silicon–hydrogen bond cleavage by the OH⁻ ion in water for silicon modeled as a Si(SiH₃)F₂-H cluster, 1 M etchant, 3 more waters treated explicitly, associative channel | r2SCAN-D4/SMD//B3LYP-D4 (remark: this method missed its lab check) | overall free-energy barrier ΔG‡ (25 °C, largest climb from the reactants or any earlier minimum): 50.2 kJ mol⁻¹ | log10 of the reaction rate per bond in 1/s from the Eyring equation at 25 °C with 1 M etchant: 4.0
elementary step SiF₂(CH₃)₂* + * → SiF₂CH₃* + CH₃* on Mo(110) | optB88-vdW//rev-vdW-DF2 (remark: the same calculation in rev-vdW-DF2 missed its lab check; DFT didn't follow the whole path) | E_a from the adsorbed reactant: 0.73 eV | apparent activation energy relative to the gas-phase reactant: 0.18 eV
ZB Ga₀.₇₅Sc₀.₂₅N containing 12.5% indium (cation basis), unstressed, disorder represented by a single Ga₃₀Sc₁₂In₆N₄₈ quasirandom cell | r2SCAN+rVV10 (remark: not checked against measurements) | unit-cell edge length a: 4.643 Å
the gas-phase ion-pair formation e⁻ + NbFCl3 → NbCl3⁺ + F⁻ + e⁻ | ωB97M-V//ωB97X-D3(BJ) (remark: not checked against measurements) | thermochemical threshold E_th(0 K): 10.31 eV
the gas-phase dissociation PbF2 → PbF + F | PBE0-D3(BJ)//ωB97X-D3(BJ) (remark: not checked against measurements) | BDE(0 K): 4.33 eV
amorphous InGaZnO_x (In/Ga/Zn molar ratio 10/1/1), Zn atom (bonded to 4 O; 2.52 Å from the defect) at interstitial H (charge -1; as a hydroxyl; nearest metals Zn at 2.5 Å, In at 2.6 Å, In at 2.6 Å, In at 3.0 Å and In at 3.3 Å) | HSE06 on r2SCAN geometries (remark: such values missed their lab check; a learned potential made the glass; it may ionize in a larger cell; metals trap two of the electrons, and in HSE06 such forms are almost never as stable as charge +1) | zinc-67 quadrupolar coupling C_Q: 35.8 MHz
Mo native oxide, modeled as a-MoO₃ with 4.1 OH/nm², reaction Ru(C6H6)(chd) → C12H13Ru* + H* (by C-H scission; Ru(C6H6)(chd) = (benzene)(1,3-cyclohexadiene)ruthenium), 10 Pa gas pressure, 1.46 nm² cell | transition-state theory on rev-vdW-DF2//r2SCAN+rVV10 (remark: this method missed its lab check on sticking probabilities; a by-product's leaving isn't counted; a lower path may exist; an upper limit; its electronic state is in doubt; one patch of a glass that a learned potential made; the product can fall back, so it assumes a further step that takes 1 s; with estimated vibrations) | log10 of the net rate per site in s⁻¹ at 150 °C, ignoring competing reactions: -9.3 | log10 of the net rate per site in s⁻¹ at 250 °C, ignoring competing reactions: -9.5 | log10 of the net rate per site in s⁻¹ at 350 °C, ignoring competing reactions: -10.3 | log10 of the net rate per site in s⁻¹ at 450 °C, ignoring competing reactions: -11.0
diamond-cubic Ge (Fd-3m), As on Ge's site next to B on Ge's site, in its lowest form at each charge | HSE | relaxation volume of the defect with charge 0: -22.3 Å^3 | rate of change of formation energy with (001) in-plane biaxial tensile strain at charge 0: 131 meV/% | dE_f/dε for uniaxial stress ∥ [110] (ε > 0 in tension, q = 0, min. over orientations): 64 meV/% | strain sensitivity of the defect formation energy under [110] uniaxial tensile stress, signed maximum over orientations (q = 0): 65 meV/%
Hf₀.₅Zr₀.₅O₂ in the tetragonal P42/nmc structure with Gd replacing 6.25% of the cations, charge-balanced by vacancies on 1.56% of the O sites, epitaxial constraint: polar phase (111), biaxial strain +2%, orientation of lowest energy for this phase, 1 SQS, Hf₁₅Zr₁₅Gd₂O₆₃ | r2SCAN+rVV10 (remark: the tetragonal cell is distorted, and is tetragonal only on average) | cell volume per cation: 34.35 Å^3 | average in-plane stress (positive = tensile, negative = compressive): 2.4 GPa
isolated fluorine adatom on an unsupported 2H-WSe₂ monolayer | rev-vdW-DF2 | q at E_F = E_VBM + E_g/2: -1 e
aluminum nitride (AlN) (P6₃mc, no. 186), Mn substituting for Al at an IDB*-type inversion domain boundary on (10-10), defect charge of -1 | r²SCAN | manganese Bader net charge at the nearest site to the fault plane: 1.28 e | distance between manganese and its closest atom, for Mn on the site nearest the fault plane: 2.025 Å | Bader charge of Mn far from the fault: 1.29 e | nearest-neighbor distance of Mn far from the fault: 2.05 Å
transition state of the gas-phase reaction RuO4 + SiF(OSiH3)3 → RuO3(OSi(OSiH3)3)F, singlet path; second reactant: a molecular model of a fluoride; surface modeled: silica | ωB97X-D3(BJ) | imag. freq. (abs. value): 96 cm⁻¹ | Hirshfeld partial charge summed over the first reactant's atoms: 0.21 e
reaction Rh(acac)(CO)2* → Rh(CO)2* + acac* on Al/Rh-terminated RhAl(110), acac: acetylacetonate | harmonic transition-state theory on optB88-vdW//rev-vdW-DF2 (remark: the same calculation in rev-vdW-DF2 missed its lab check on barriers; the barrier may be too low, as DFT didn't follow the whole path) | log10 k_fwd (s⁻¹) at 200 °C: 11.4 | log10 k_fwd (s⁻¹) at 300 °C: 11.9 | log10 k_fwd (s⁻¹) at 400 °C: 12.3 | log10 of the reverse rate coefficient in s⁻¹ per surface site at 300 °C, for unit coverages of the reacting species: 4.8 | log10 of the fraction of gas-phase collisions with the surface that lead to reaction at 300 °C: 0.0
first intermediate in the aqueous cleavage of the Si-Si bond of SiH2(SiH3)-SiH3 (a cluster model of silicon) by F⁻, 1 further explicit water, etchant at 1 mol/L, associative path; at this point: adduct | B3LYP-D4/C-PCM | length of the Si–Si bond to the leaving group: 2.344 Å | internuclear separation R(Si–F) of the new bond: 1.906 Å | angle between the newly formed bond and the leaving-group bond: 92 °
amorphous InGaZnO_x (In/Ga/Zn molar ratio 3/2/1), O atom (bonded to 1 In and 2 Ga; 3.59 Å from the defect) at an O vacancy (charge 0; the missing O was bonded to 2 In and 1 Ga; nearest metals In at 1.8 Å, In at 2.3 Å, Ga at 2.6 Å, Ga at 3.0 Å and Ga at 3.3 Å) | r²SCAN (remark: not checked against measurements; a learned potential made the glass; it may ionize in a larger cell; with the core hole its sign may differ) | initial-state contribution to the O 1s binding energy shift from the average over O atoms in the defect-free film: 0.90 eV | initial-state contribution to the O 1s binding energy shift, referenced to the same atom with no defect present: -0.03 eV
reaction CH3CH2CH2C* → CH3CH2CHC* + H* on Si-terminated ZrSi2(021) (axes c < a < b) | RPBE//rev-vdW-DF2 (remark: not checked against measurements) | ΔE of reaction with adsorbates at infinite separation: 0.33 eV
aqueous etch step in which HF breaks the Si-N bond of SiF₂-NH in silicon nitride modeled as the ring cluster SiF₂NH(SiH₂NH)₂, 1 M etchant, 3 more waters treated explicitly, associative channel | r2SCAN-D4/SMD//B3LYP-D4 (remark: this method missed its lab check) | ΔG_RC relative to isolated reactants (T = 25 °C): 28.4 kJ mol⁻¹ | ΔG_TS1 referenced to the separate reactants (Si–F bond making and H transfer, T = 25 °C): 45.5 kJ mol⁻¹ | relative Gibbs energy of intermediate 1 (adduct, 25 °C, separated reactants = 0): 13.4 kJ mol⁻¹ | ΔG‡ of TS2 (2 H transfers) measured from the separated reactants at 25 °C: 23.0 kJ mol⁻¹ | relative free energy at 25 °C of the adduct formed as the second intermediate, with the sum of the isolated reactants set to zero: -14.4 kJ mol⁻¹ | G_rel of the 3rd TS (Si-O bond-forming step, T = 25 °C, zero at separated reactants): 9.4 kJ mol⁻¹
interfacial F in the Cu(111)/N-TiN(111) coincidence interface (N-terminated TiN), most compressed Cu site, solute density 1/0.66 nm⁻², coincidence cell 4:3, twist 30°, ε(TiN) = -2.4%, -2.4% | r²SCAN (remark: not checked against measurements; an idealized interface, with no sites tried inside the TiN) | impurity segregation energy with respect to the substitutional position in bulk Cu (negative = attractive): -0.49 eV
amorphous InGaZnO_x (In/Ga/Zn molar ratio 1/1/4), Zn atom (neighbours O at 1.92, 1.93, 2.02 and 2.04 Å; nearest metal Ga at 2.88 Å; 2.36 Å from the defect) at interstitial H (charge 0; as H on metal; nearest metals Zn at 1.8 Å, Zn at 2.1 Å, Ga at 2.4 Å, Zn at 2.4 Å and Zn at 2.9 Å) | HSE06 on r2SCAN geometries (remark: a learned potential made the glass; the isotropic part lacks core polarization; this form is never the stable one in HSE06) | isotropic ⁶⁷Zn hyperfine coupling constant: -11.3 MHz | smallest-magnitude principal component of the zinc-67 hyperfine interaction: -10.7 MHz | principal value of A(⁶⁷Zn) with the second-largest magnitude: -11.2 MHz | largest-magnitude principal value of the ⁶⁷Zn hyperfine tensor: -12.0 MHz
a free-standing (001) film of 10 cation layers cut from rutile (P42/mnm) TiO2, 2×2 cell, with 2 H2O taken up on each face per 84 Å² cell | LDA on r2SCAN+rVV10 geometries (remark: not checked against measurements; these methods wrongly put other TiO2 phases below rutile) | formation energy from bulk rutile (P42/mnm) and free H₂O molecules at 0 K: 261.5 meV per cation
nitrogen incorporated in place of oxygen in the amorphous Ga₂O₃ network, charge -1, as a nitride ion, with N bonded to Ga at 1.83 Å, Ga at 1.87 Å, Ga at 1.94 Å | r²SCAN (remark: a learned potential made the glass) | maximum harmonic wavenumber ν̃_max of the defect atoms, host held fixed: 797 cm⁻¹ | net Bader charge of that nitrogen atom: -1.62 e
bare Cu(111), reaction Hf(NMe2)4 → Hf(NMe2)3* + NMe2* (Hf(NMe2)4 = tetrakis(dimethylamido)hafnium) at a full inhibitor layer of pyridine (bound by pyridine → C5H4N* + ½ H2; 4.7 per nm²), less one molecule per cell,, 1.48 nm² cell | rev-vdW-DF2//r2SCAN+rVV10 (remark: not checked against measurements; from a constrained structure, not a true saddle; the inhibitors move aside, over an unknown barrier) | E_TS relative to the separated reactants: 2.11 eV | E_a from the adsorbed state: 2.89 eV
Mg,O-codoped wurtzite Al₀.₆₇Sc₀.₃₃N with 2.08% of the cation sites occupied by Mg and 2.08% of the anion sites by O, σ = 0, Al₃₁Sc₁₆MgN₄₇O SQS (one configuration), homogeneous P reversal, wurtzite → h-BN-like → inverted wurtzite | r2SCAN+rVV10 | c-axis spontaneous polarization, half the polarization change on switching: 108.3 μC/cm² | mean anion displacement relative to the cations: 1.039 Å | effective charge of an anion over its travel: -3.00 e
alpha-Al2O3 (R-3c), Ge on Al's site next to interstitial H, in its lowest form at each charge | DD-r2SCAN (remark: not checked against measurements) | relaxation volume of the defect with charge 0: 6.0 Å^3 | rate of change of formation energy with (001) in-plane biaxial tensile strain at charge 0: -319 meV/% | strain derivative of the defect formation energy under uniaxial tension along [100], charge state 0: -112 meV/%